Computed values

formula; symmetry; case; functional; remark; result
bare, unpassivated (100) MgO; -; Hf atom (bonded to 4 N, and to O of the surface) of intact adsorbed Hf(NMe2)4, coverage 0.71 × 10¹⁴ cm⁻²; r²SCAN ΔSCF on r²SCAN+rVV10 geometries; "not checked against measurements; less sure for a transition metal in a compound"; "Hf 4f7/2 BE shift vs. Hf coordinated by 4 N in a free TDMAH molecule -0.13 eV; initial-state part of the Hf 4f7/2 shift (relative to Hf bonded to 4 N in gaseous Hf(NMe2)4) 0.71 eV; final-state (screening) part of the Hf 4f7/2 shift (relative to Hf bonded to 4 N in gaseous Hf(NMe2)4) -0.84 eV"
gaseous SbOF2; -; name: difluorooxoantimony; ωB97M-V//ωB97X-D3(BJ); -; E(anion, optimized) − E(anion, neutral geometry) -0.43 eV
cubic SrTiO3; Pm-3m; interstitial Ni; DFT-HSE06; "a lower state may be missing; less sure for a partly filled d or f shell; the host's gap is unsure; this method missed its lab check"; "(2+/+) CTL above the VBM 2.67 eV; (2+/+) CTL below the CBM 0.66 eV"
an isolated pair of neutral He and Xe atoms; -; lowest electronic state found, classical scattering by the repulsive part of the potential, by centre-of-mass energy; scalar-relativistic MP2; the same calculation in r2SCAN missed its lab check on noble gases' repulsion below 80 eV; "elastic momentum-transfer cross section Qm at 100 eV 2.05 Å²; elastic momentum-transfer cross section Qm at 300 eV 1.00 Å²; elastic momentum-transfer cross section Qm at 1000 eV 0.388 Å²; elastic momentum-transfer cross section Qm at 3000 eV 0.144 Å²"
S at the Σ7 (321)[-111] symmetric tilt grain boundary in bcc Mo; -; most stable site, one solute atom per 0.93 nm²; DFT-r2SCAN; -; "distance between the sulfur solute and its closest molybdenum neighbor 2.29 Å; atoms-in-molecules (AIM) charge of the S solute atom -1.21 e; Voronoi atomic volume of segregated S 13.7 Å3"
a-InGaZnO₄ (low density, 4.75 g/cc); -; O atom (bonded to 2 In, 1 Ga and 1 Zn at 1.88 to 2.28 Å), non-defective cell, melt-quench realization 7; DFT-r2SCAN; "such values missed their lab check; a learned potential made the glass"; "¹⁷O quadrupole coupling constant (C_Q) 2.64 MHz; EFG tensor asymmetry 0.30"
layered hexagonal (held flat) GaN with Sc on 41.7% of the cation sites; -; clamped to the wurtzite phase's (0001) plane at -2% biaxial strain, one quasi-random Ga28Sc20N48 cell; DFT-PBEsol; not checked against measurements; relative energy with respect to the wurtzite film 368.9 meV per formula unit
bare Rh(111); -; "O atom (in CO; bonded to C) of the adsorbed product of the step W(CO)5* → W(CO)4* + CO* (earlier: W(CO)6 dissociates at its bond to CO), coverage 1.01 per nm²"; RPBE ΔSCF on r²SCAN+rVV10 geometries; "its lab check passed, but had no case like this; the product may have lower forms"; O 1s core-level binding energy (CLBE, Fermi-level reference, aligned to one measured peak) 530.37 eV
GaN; P63mc; Si on Ga's site at the inversion domain boundary of the type IDB* on (10-10), charge +1; PBEsol on r²SCAN geometries; not checked against measurements; "segregation energy at the site closest to the fault plane (negative = bound) -0.016 eV; minimum segregation energy among sites near the fault, negative if attractive -0.174 eV"
dissociation of adsorbed Al(CH₃CH(CH₂)CH₃)3 into adsorbed Al(CH₃CH(CH₂)CH₃)2 and CH₃CH(CH₂)CH₃ on Al/Ni-terminated NiAl(110); -; -; optB88-vdW//rev-vdW-DF2; the same calculation in rev-vdW-DF2 missed its lab check; "forward barrier Ea,fwd, referenced to the adsorbed reactant 0.13 eV; transition-state energy referenced to the vapour-phase reactant -1.23 eV"
gaseous HNEt2; -; name: diethylamine; ωB97X-D3(BJ); -; "Hirshfeld charge per CH₃ group 0.01 e; Hirshfeld charge per CH₂ group 0.04 e; Hirshfeld group charge of NH -0.10 e"
a-InGaZnO (In:Ga:Zn = 2:1:3); -; "In atom (neighbours O at 2.07, 2.12, 2.24, 2.25, 2.28 and 2.34 Å; nearest metal Zn at 3.00 Å; 3.44 Å from the defect) at interstitial H (charge 0; as H on metal; nearest metals Zn at 1.7 Å, Zn at 1.7 Å, Zn at 2.6 Å, Zn at 2.8 Å and Zn at 3.1 Å)"; HSE06 on r²SCAN geometries; "a learned potential made the glass; this method's Ga and In couplings were 30 to 70% too small in two measured radicals; the isotropic part lacks core polarization; this form is never the stable one in HSE06"; "Fermi contact term for ¹¹⁵In -29.2 MHz; ¹¹⁵In hyperfine coupling tensor principal component (smallest in magnitude) -28.3 MHz; ¹¹⁵In hyperfine interaction along the principal axis of second-strongest coupling -29.0 MHz; ¹¹⁵In hyperfine coupling tensor principal component (largest in magnitude) -30.2 MHz"
ScAl7N8; Cm; interstitial O, an ordered alloy; DFT-HSE06; "a lower state may be missing; this method missed its lab check"; lowest charge state that is stable -2 e
gaseous TaMeCl3; -; name: trichloro(methyl)tantalum; binary-encounter-Bethe (BEB) theory on Hartree-Fock orbitals with an ωB97M-V threshold; "not checked against measurements; Hartree-Fock's electronic state may differ from DFT's"; "total ionization cross section at an incident electron energy of 50 eV 15.3 Å²; total ionization cross section at an incident electron energy of 70 eV 16.1 Å²; total ionization cross section at an incident electron energy of 100 eV 15.5 Å²; total ionization cross section at an incident electron energy of 200 eV 12.2 Å²; total ionization cross section at an incident electron energy of 500 eV 7.05 Å²; total ionization cross section at an incident electron energy of 1000 eV 4.25 Å²"
gaseous RuCl3Br; -; name: bromotrichlororuthenium; ωB97M-V//ωB97X-D3(BJ); a ground state's spin is unsure; "positive-ion energy change on relaxing from the neutral's geometry -0.07 eV; E(anion, optimized) − E(anion, neutral geometry) -1.11 eV"
hydrogenated amorphous SiC with 42 atomic percent hydrogen (simulated as Si₄₀C₄₄H₆₀); -; one N2 molecule, passing through the bottleneck of one cell (ring of 9 Si and 9 C), centred 1.51 Å from the nearest atom of the undeformed glass, tightest contact N to H at 1.86 Å; r²SCAN+rVV10; "not checked against measurements; the glass is a bond-switching model; the top is approximate, as no saddle converged"; "energy barrier for permeation from the gas phase to the highest saddle point on the most favourable path through the glass 1.97 eV; diffusion energy barrier ΔE_diff (top of the easiest pathway through the glass, with the lowest-energy site as zero) 2.29 eV; change in the permeation barrier due to zero-point motion 0.06 eV"
α-cristobalite SiO₂(101) with 4.9 Q³ silanols/nm²; -; "N atom (in C12H31MoN4; bonded to C and Mo) of the adsorbed product of the step O-H* + Mo(NtBu)2(NMe2)2 → O-Mo(NtBu)(NHtBu)(NMe2)2*, coverage 0.61 × 10¹⁴ cm⁻²"; r²SCAN ΔSCF on r²SCAN+rVV10 geometries; "not checked against measurements; the product may have lower forms"; "core-level N 1s binding-energy shift (relative to N bonded to C and Mo in gaseous Mo(NtBu)2(NMe2)2) 1.27 eV; initial-state part of the N 1s shift (relative to N bonded to C and Mo in gaseous Mo(NtBu)2(NMe2)2) 1.88 eV; final-state (screening) part of the N 1s shift (relative to N bonded to C and Mo in gaseous Mo(NtBu)2(NMe2)2) -0.61 eV"
a free-standing (-111) film of 6 cation layers cut from monoclinic (P21/c) HfO2; -; bare, doped with 1 N for O and 1 F for O per 44 Å² cell, dopants in the outermost cation layer; PBEsol on r²SCAN+rVV10 geometries; the same calculation in r2SCAN+rVV10 missed its lab check; segregation energy relative to the middle of the film (negative if favorable) -0.804 eV per N
(111) superlattice composed of the perovskites SrTiO₃ and LaScO₃; -; 1/1 cation-layer stacking, stress-free Pc structure; r²SCAN+rVV10; not checked against measurements; "average Sr–ligand bond length 2.674 Å; min. Sr bond length 2.495 Å; effective coordination number of Sr 9; maximum atomic displacement of Sr relative to its ideal position 0.13 Å; average La–ligand bond length 2.567 Å; min. La bond length 2.411 Å"
SiFN(CH₃)₂ adsorbed on Si-terminated t-MoSi₂(112); -; -; RPBE//rev-vdW-DF2; "the same calculation in rev-vdW-DF2 missed its lab check; the surface itself rearranges"; formation energy with gas-phase CH₄, NH₃, SiH₄, HF and H₂ molecules as reference 0.80 eV
8-formula-unit perovskite BaTiO₃ cell containing 2 La in place of Ba and 1 vacant Ba site; -; stress-free monoclinic Cm phase, most stable ordering found, pseudocubic frame with a ≤ b ≤ c; r²SCAN+rVV10; "not checked against measurements; functionals disagree on how polar it is; includes local shifts around the defects"; "average polar displacement of Ti along a 0.056 Å; average polar displacement of Ti along b 0.076 Å; mean Ti polar displacement ⟨uc⟩ 0.076 Å"
gaseous Rh(EtCp)⁻; -; quartet, anion of: (ethylcyclopentadienyl)rhodium; B2GP-PLYP-D3(BJ)//ωB97X-D3(BJ); the doublet is spin-contaminated, so the true gap may differ much; electronic energy difference E(doublet) − E(quartet) 0.37 eV
the aqueous cleavage of the Ge-Si bond of GeH2(SiH3)-SiH3 (a cluster model of SiGe) by HF with HCl; -; 3 further explicit waters, etchant at 1 mol/L, its parts already together, direct path with no adduct; r²SCAN-D4/SMD//B3LYP-D4; "this method missed its lab check; the change with temperature is unreliable; ωB97M-V's barriers for Ge and SiGe are far above those from measured etch rates"; log₁₀(k_TST/s⁻¹) per bond (80 °C, [preassociated etchant] = 1 M) -12.5
bare TiN(100); -; "reaction IMe → C5H8N2* (in which its C bonds to the surface's N; IMe = 1,3-dimethylimidazol-2-ylidene), 1.16 nm² cell"; rev-vdW-DF2//r²SCAN+rVV10; r2SCAN+rVV10 missed its lab check on barriers; "activation energy from the adsorbed state 0.85 eV; energy of the transition state with respect to the separated reactants -0.56 eV"